Relaxed structures from a DFT study of a free-standing (01-12) film of 8 cation layers cut from α (corundum, R-3c) Al2O3; indexed on a 4.8 × 4.8 × 13.0 Å cell, 2×2 cell, bare, doped with 1 La for Al per 97 Å² cell

They can include metastable forms, forms that only their symmetry keeps from distorting, and reference structures, such as a clean host or a free molecule. Many lattices were held, and may come from another functional. Learned potentials proposed many of the starting structures, and made any amorphous part.

A film (63 Al, 1 La and 96 O atoms), relaxed in r2SCAN+rVV10:
160
Lattice="9.4992 0 0 0 10.2354 0 0 0 27.1" pbc="T T F"
O 3.973 0.38 6.998
O 8.722 0.38 6.997
O 3.13 2.939 6.997
O 7.879 2.94 6.997
O 3.973 5.498 6.998
O 8.722 5.498 6.997
O 3.13 8.057 6.997
O 7.879 8.057 6.998
Al 4.607 2.046 7.403
Al 9.356 2.046 7.402
Al 2.496 4.605 7.402
Al 7.245 4.605 7.403
Al 4.607 7.164 7.403
Al 9.356 7.164 7.403
Al 2.496 9.723 7.403
Al 7.245 9.723 7.403
O 1.434 0.963 7.912
O 6.183 0.964 7.913
O 0.919 3.522 7.912
O 5.669 3.522 7.913
O 1.434 6.081 7.912
O 6.183 6.081 7.913
O 0.919 8.64 7.912
O 5.669 8.64 7.913
Al 2.349 2.403 8.679
Al 7.099 2.404 8.68
Al 0.004 4.962 8.679
Al 4.753 4.963 8.68
Al 2.349 7.521 8.68
Al 7.099 7.521 8.681
Al 0.003 10.079 8.679
Al 4.753 10.08 8.681
O 4.006 1.664 9.132
O 8.755 1.664 9.132
O 3.097 4.223 9.132
O 7.846 4.223 9.132
O 4.006 6.782 9.133
O 8.756 6.782 9.132
O 3.097 9.34 9.132
O 7.846 9.341 9.133
O 1.633 2.484 10.4
O 6.382 2.485 10.402
O 0.721 5.043 10.401
O 5.471 5.044 10.402
O 1.632 7.602 10.401
O 6.382 7.603 10.402
O 0.721 10.16 10.4
O 5.471 10.161 10.402
Al 4.743 1.715 10.796
Al 9.492 1.714 10.795
Al 2.361 4.275 10.795
Al 7.11 4.275 10.796
Al 4.744 6.834 10.797
Al 9.492 6.833 10.796
Al 2.361 9.39 10.797
Al 7.109 9.391 10.798
O 3.287 0.596 11.509
O 8.036 0.597 11.508
O 3.818 3.157 11.509
O 8.567 3.156 11.509
O 3.287 5.715 11.51
O 8.036 5.716 11.509
O 3.817 8.273 11.511
O 8.566 8.273 11.509
Al 2.37 2.041 12.194
Al 7.12 2.042 12.195
Al 4.734 4.604 12.199
Al 9.484 4.602 12.196
Al 2.37 7.159 12.2
Al 7.12 7.161 12.203
Al 4.734 9.718 12.201
Al 9.482 9.716 12.197
O 0.723 1.268 12.546
O 5.473 1.271 12.55
O 1.632 3.829 12.546
O 0.721 6.388 12.55
O 1.631 8.944 12.549
O 6.38 3.83 12.55
O 5.473 6.388 12.552
O 6.381 8.947 12.552
O 3.099 2.132 13.901
O 7.846 2.13 13.902
O 4.01 4.698 13.909
O 8.755 4.693 13.904
O 3.098 7.251 13.911
O 7.841 7.251 13.912
O 4.006 9.81 13.91
O 8.754 9.806 13.907
Al 4.746 1.362 14.257
Al 9.494 1.355 14.252
Al 2.366 3.921 14.251
Al 7.106 3.924 14.258
Al 4.747 6.482 14.264
Al 9.485 6.484 14.258
Al 2.36 9.033 14.259
Al 7.109 9.026 14.267
O 1.442 0.244 14.941
O 0.914 2.803 14.939
O 1.444 5.364 14.943
O 5.659 7.928 14.95
O 6.191 0.247 14.951
O 5.659 2.813 14.954
O 6.193 5.367 14.963
O 0.913 7.921 14.952
Al 2.366 1.684 15.643
Al 7.12 1.686 15.646
Al 9.49 4.247 15.645
Al 4.739 4.269 15.672
Al 2.374 6.796 15.666
Al 7.098 6.814 15.708
Al 4.743 9.361 15.669
Al 9.476 9.356 15.659
O 8.754 0.915 16.046
O 3.11 3.472 16.039
O 7.851 3.471 16.039
O 8.749 6.034 16.049
O 4.005 0.918 16.051
O 4.017 6.041 16.071
O 3.1 8.592 16.059
O 7.846 8.588 16.071
O 1.627 1.746 17.311
O 6.378 1.766 17.317
O 0.756 4.302 17.298
O 1.609 6.865 17.329
O 0.747 9.441 17.315
O 5.473 9.429 17.344
O 5.478 4.329 17.361
O 6.378 6.898 17.375
Al 2.387 3.565 17.736
Al 7.128 3.554 17.748
Al 4.733 1.01 17.751
Al 9.468 0.989 17.754
Al 4.793 6.147 17.823
Al 9.424 6.136 17.757
Al 7.114 8.572 17.838
Al 2.388 8.667 17.768
O 3.8 2.438 18.516
O 8.562 2.402 18.529
O 8.117 4.894 18.476
O 3.249 5.001 18.5
O 8.622 7.626 18.547
O 3.282 10.124 18.538
O 3.814 7.566 18.557
O 8.034 10.105 18.551
Al 2.227 1.366 19.029
Al 6.989 1.354 19.034
Al 0.136 3.88 18.977
Al 4.828 3.875 19.041
Al 2.214 6.461 19.034
Al 0.154 9.065 19.027
Al 4.826 9.098 19.05
O 0.762 0.477 19.466
O 5.474 0.533 19.454
O 1.607 3.028 19.45
O 6.364 3.05 19.473
O 0.697 5.59 19.496
O 1.609 8.141 19.478
O 5.306 5.509 19.628
O 6.284 8.274 19.605
La 7.24 6.344 20.103

A film (63 Al, 1 La and 96 O atoms), relaxed in r2SCAN+rVV10:
160
Lattice="9.4992 0 0 0 10.2354 0 0 0 26.7" pbc="T T F"
O 3.995 0.369 7.023
O 8.747 0.37 7.024
O 3.153 2.929 7.022
O 7.904 2.93 7.025
O 3.997 5.488 7.023
O 8.748 5.489 7.025
O 3.152 8.045 7.021
O 7.905 8.047 7.024
Al 4.63 2.035 7.429
Al 9.379 2.035 7.43
Al 2.52 4.595 7.429
Al 7.271 4.596 7.43
Al 4.63 7.155 7.427
Al 9.38 7.154 7.43
Al 2.52 9.71 7.429
Al 7.27 9.714 7.429
O 1.457 0.951 7.94
O 6.207 0.954 7.937
O 0.943 3.511 7.941
O 5.693 3.512 7.939
O 1.458 6.07 7.942
O 6.208 6.072 7.938
O 0.944 8.628 7.941
O 5.693 8.63 7.936
Al 2.373 2.391 8.704
Al 7.121 2.393 8.706
Al 0.029 4.953 8.708
Al 4.778 4.953 8.705
Al 2.373 7.51 8.707
Al 7.124 7.513 8.706
Al 0.029 10.068 8.708
Al 4.777 10.069 8.706
O 4.03 1.653 9.157
O 8.778 1.653 9.159
O 3.119 4.214 9.158
O 7.872 4.214 9.159
O 4.031 6.774 9.158
O 8.78 6.773 9.161
O 3.121 9.323 9.158
O 7.871 9.331 9.159
O 1.651 2.47 10.425
O 6.406 2.476 10.428
O 0.745 5.038 10.432
O 5.498 5.038 10.425
O 1.656 7.59 10.435
O 6.408 7.599 10.426
O 0.744 10.146 10.431
O 5.495 10.15 10.425
Al 0.007 1.702 10.825
Al 4.768 1.703 10.822
Al 2.385 4.265 10.823
Al 7.137 4.265 10.823
Al 0.018 6.823 10.827
Al 4.769 6.832 10.82
Al 2.383 9.371 10.824
Al 7.131 9.385 10.823
O 3.312 0.573 11.517
O 8.055 0.586 11.536
O 3.839 3.15 11.523
O 8.589 3.149 11.538
O 3.31 5.712 11.532
O 8.064 5.709 11.541
O 3.839 8.26 11.549
O 8.593 8.264 11.541
Al 2.383 2.008 12.194
Al 7.141 2.029 12.229
Al 0.006 4.596 12.229
Al 4.758 4.598 12.207
Al 2.394 7.147 12.243
Al 7.152 7.162 12.228
Al 0.008 9.709 12.235
Al 4.752 9.712 12.235
O 0.733 1.254 12.573
O 5.493 1.258 12.576
O 1.651 3.82 12.568
O 6.401 3.826 12.57
O 0.749 6.372 12.606
O 5.509 6.392 12.565
O 1.655 8.927 12.591
O 6.401 8.942 12.583
O 3.097 2.05 13.854
O 7.873 2.127 13.934
O 4.046 4.737 13.906
O 8.762 4.687 13.938
O 7.857 7.253 13.94
O 8.779 9.797 13.944
O 3.123 7.234 13.971
O 4.032 9.787 13.952
Al 2.416 3.882 14.244
Al 0.012 1.348 14.296
Al 4.749 1.356 14.287
Al 7.108 3.898 14.274
Al 0.005 6.481 14.317
Al 4.776 6.48 14.253
Al 2.386 9.023 14.303
Al 7.127 9.04 14.295
O 1.456 0.222 14.982
O 6.21 0.245 14.988
O 0.929 2.797 14.99
O 5.691 2.8 14.954
O 6.199 5.37 15.002
O 0.945 7.902 15.008
O 5.665 7.908 15.007
O 1.483 5.313 15.056
Al 2.392 1.646 15.694
Al 7.117 1.69 15.718
Al 9.417 4.222 15.651
Al 4.824 4.264 15.692
Al 2.4 6.813 15.743
Al 7.12 6.826 15.717
Al 0.01 9.355 15.71
Al 4.759 9.378 15.734
O 3.285 3.332 15.797
O 4.032 0.9 16.114
O 8.77 0.919 16.095
O 7.773 3.486 16.075
O 8.753 6.077 16.069
O 3.121 8.578 16.124
O 7.859 8.603 16.093
O 3.98 5.956 16.248
O 1.659 1.689 17.36
O 6.36 1.782 17.391
O 0.332 4.284 17.364
O 1.699 6.741 17.443
O 6.428 6.872 17.407
O 0.762 9.364 17.363
O 5.508 9.439 17.386
O 5.387 4.316 17.497
La 2.472 4.067 17.704
Al 0.011 1.017 17.814
Al 9.457 6.087 17.822
Al 7.146 8.697 17.815
Al 4.718 1.056 17.898
Al 7.109 3.575 17.857
Al 2.446 8.738 17.863
Al 4.823 6.194 18.019
O 8.528 2.413 18.574
O 8.616 7.559 18.604
O 3.858 7.667 18.627
O 8.076 10.115 18.557
O 3.327 10.176 18.62
O 8.023 5.015 18.678
O 3.883 2.445 18.849
Al 7.028 1.36 19.111
Al 2.226 1.455 19.14
Al 0.136 9.065 19.087
Al 4.932 9.089 19.132
Al 0.019 3.883 19.184
Al 7.108 6.545 19.174
O 3.512 5.286 19.251
Al 2.243 6.583 19.296
Al 4.982 3.98 19.374
O 0.767 0.47 19.48
O 5.57 0.477 19.545
O 0.805 5.543 19.466
O 6.415 8.192 19.515
O 6.433 3.023 19.598
O 1.613 8.203 19.561
O 1.442 2.985 19.679
O 5.729 5.628 19.651

A film (63 Al, 1 La and 96 O atoms), relaxed in r2SCAN+rVV10:
160
Lattice="9.4992 0 0 0 10.2354 0 0 0 26.6" pbc="T T F"
O 3.988 0.358 7.019
O 8.738 0.37 7.022
O 3.135 2.906 7.036
O 7.88 2.923 7.04
O 3.976 5.451 6.991
O 8.722 5.47 7.013
O 3.136 8.025 7.005
O 7.872 8.04 7.01
Al 4.615 2.018 7.438
Al 9.356 2.034 7.442
Al 2.495 4.571 7.424
Al 7.25 4.582 7.439
Al 4.606 7.124 7.405
Al 9.344 7.14 7.419
Al 2.513 9.698 7.412
Al 7.259 9.712 7.419
O 6.199 0.95 7.922
O 0.924 3.499 7.945
O 1.429 6.049 7.934
O 6.182 6.054 7.945
O 0.921 8.617 7.914
O 1.444 0.941 7.955
O 5.674 3.496 7.959
O 5.671 8.61 7.95
Al 2.365 2.375 8.727
Al 7.095 2.384 8.735
Al 0.006 4.935 8.703
Al 4.748 4.923 8.686
Al 2.344 7.49 8.691
Al 7.085 7.512 8.707
Al 0.026 10.064 8.696
Al 4.776 10.066 8.715
O 4.005 6.704 9.112
O 8.722 6.74 9.14
O 3.098 9.32 9.129
O 7.882 9.316 9.142
O 4.024 1.64 9.176
O 8.754 1.653 9.174
O 3.099 4.194 9.166
O 7.849 4.206 9.179
O 1.615 2.499 10.445
O 0.719 5.028 10.446
O 5.476 5.028 10.45
O 1.542 7.578 10.366
O 0.715 10.172 10.437
O 5.57 10.19 10.38
O 6.389 2.49 10.478
O 6.381 7.622 10.474
Al 9.494 1.716 10.842
Al 2.356 4.233 10.832
Al 7.117 4.261 10.849
Al 4.753 6.729 10.76
Al 9.485 6.793 10.78
Al 2.322 9.388 10.765
Al 7.199 9.414 10.804
Al 4.75 1.637 10.882
O 3.609 8.035 11.253
O 3.215 0.619 11.497
O 8.684 8.246 11.5
O 8.08 0.621 11.571
O 3.814 3.128 11.573
O 8.57 3.16 11.589
O 3.287 5.638 11.581
O 8.053 5.707 11.568
Al 2.329 7.108 12.201
Al 2.376 2.04 12.268
Al 7.128 2.06 12.28
Al 4.713 4.568 12.269
Al 9.492 4.599 12.275
Al 7.231 7.168 12.282
Al 0.009 9.719 12.273
O 0.739 1.27 12.641
O 1.627 3.821 12.63
O 6.393 3.895 12.636
O 0.731 6.366 12.63
O 5.476 6.511 12.614
O 1.678 8.949 12.622
La 4.739 9.267 12.577
O 5.481 1.393 12.677
O 6.851 8.947 12.661
O 3.149 7.347 13.946
O 3.094 2.199 14.023
O 7.856 2.156 14.012
O 4.019 4.73 14.001
O 8.778 4.701 14.011
O 7.899 7.226 14.049
O 8.833 9.835 14.041
Al 2.358 3.94 14.342
Al 7.119 3.949 14.346
Al 0.013 1.389 14.353
Al 4.745 1.463 14.377
Al 0.036 6.471 14.356
Al 4.761 6.486 14.353
Al 2.266 9.066 14.414
Al 7.219 9.062 14.427
O 3.785 10.032 14.358
O 6.183 0.275 15.04
O 1.475 5.406 15.049
O 6.199 5.407 15.048
O 5.641 8.019 14.981
O 1.413 0.294 15.12
O 0.917 2.836 15.069
O 5.677 2.863 15.073
O 0.924 7.943 15.077
Al 2.387 1.725 15.804
Al 7.122 1.722 15.778
Al 4.734 4.284 15.785
Al 9.492 4.263 15.784
Al 2.383 6.841 15.81
Al 7.156 6.809 15.771
Al 0.003 9.419 15.814
Al 4.698 9.451 15.861
O 8.742 0.944 16.197
O 3.097 3.53 16.183
O 7.851 3.508 16.172
O 8.781 6.045 16.183
O 4.024 6.078 16.158
O 3.09 8.589 16.242
O 7.861 8.62 16.177
O 4.031 1.038 16.302
O 5.474 4.339 17.448
O 6.385 6.898 17.425
O 1.637 1.779 17.47
O 6.4 1.779 17.46
O 0.729 4.323 17.453
O 1.633 6.872 17.466
O 0.732 9.446 17.472
O 5.488 9.451 17.475
Al 9.481 1.036 17.911
Al 2.385 3.593 17.911
Al 7.131 3.588 17.893
Al 9.482 6.137 17.903
Al 4.728 6.159 17.9
Al 2.387 8.708 17.944
Al 7.135 8.706 17.907
Al 4.738 1.074 17.967
O 3.811 2.493 18.724
O 8.567 2.472 18.68
O 3.3 5.04 18.67
O 8.046 5.03 18.66
O 3.816 7.59 18.694
O 8.563 7.585 18.66
O 8.053 10.144 18.677
O 3.306 10.151 18.722
Al 2.23 1.396 19.206
Al 7.007 1.398 19.189
Al 0.123 3.946 19.186
Al 4.881 3.962 19.189
Al 2.231 6.499 19.193
Al 6.993 6.506 19.169
Al 0.12 9.065 19.193
Al 4.884 9.072 19.2
O 0.755 0.496 19.602
O 5.532 0.504 19.609
O 1.596 3.061 19.604
O 6.358 3.064 19.586
O 0.751 5.609 19.596
O 5.515 5.624 19.581
O 1.594 8.165 19.604
O 6.36 8.168 19.586
